Σ17(410) GB in Cu with S occupying interstitial position 1 by DFT (r2SCAN) → average segregation energy per defect -0.748 eV, interfacial energy of the grain boundary 0.525 J/m^2, excess volume 0.868 Å, grain boundary specific resistivity 0.704 fΩ m²
Σ5(310) grain boundary in Mo with vacancies at both the loose and tight sites by r2SCAN (VASP, on a learned potential's structure, cutoff ev: 450, mesh ang: 32, semicore: True) → average segregation energy per defect -3.06 eV, interfacial energy of the grain boundary 1.854 J/m^2
Σ5(310) grain boundary in molybdenum with sulfur segregated to interstitial site 1 by r2SCAN (our DFT code, on a learned potential's structure, mesh ang: 32) → average segregation energy per defect -2.78 eV, interfacial energy of the grain boundary -0.97 J/m^2
Σ11(113) GB in Rh with interstitial B at site 1 by r2SCAN (our DFT code, on a learned potential's structure, mesh ang: 32) → average segregation energy per defect -0.65 eV, interfacial energy of the grain boundary -0.38 J/m^2
Cu Σ11(113) boundary containing one tight-site vacancy per 2-fold cell by HSE06 (our DFT code, on a learned potential's structure, coarse mesh) → average segregation energy per defect -0.111 eV, interfacial energy of the grain boundary 1.086 J/m^2
Σ5(310) grain boundary in molybdenum with carbon atoms occupying interstices 1 and 2 in a 2-fold supercell by r2SCAN (VASP, on a learned potential's structure, cutoff ev: 450, grain ang: 14, mesh ang: 32, relaxed ang: 10, semicore: True) → average segregation energy per defect -1.98 eV, interfacial energy of the grain boundary -0.16 J/m^2
a Σ7(123) grain boundary in W with H in hole 2 by r2SCAN (VASP, on a learned potential's structure, coarse mesh) → average segregation energy per defect -1.00 eV, interfacial energy of the grain boundary 1.73 J/m^2
a (10-12) grain boundary in Ru with P in hole 2 by DFT (r2SCAN) → average segregation energy per defect -1.13 eV, excess volume 0.683 Å
model 2 of the (10-13) boundary between Ru grains with the most tightly packed atom removed by DFT (r2SCAN) → average segregation energy per defect -1.39 eV, interfacial energy of the grain boundary 2.117 J/m^2, excess volume 0.446 Å
a Σ19(331) grain boundary in Co with N in hole 1, in a 2-fold cell by LDA (VASP, mesh ang: 32) → average segregation energy per defect -0.0100 eV
a Σ13(510) grain boundary in Cu, second form, with C for its tight atom by PET-MAD (a learned potential, grain ang: 16, relaxed ang: 11) → average segregation energy per defect -0.77 eV, interfacial energy of the grain boundary 0.66 J/m^2, excess volume 0.359 Å
(10-11) grain boundary in ruthenium with sulfur replacing the host atom at the more open site by DFT (r2SCAN) → average segregation energy per defect -0.56 eV, interfacial energy of the grain boundary -0.11 J/m^2, excess volume 1.21 Å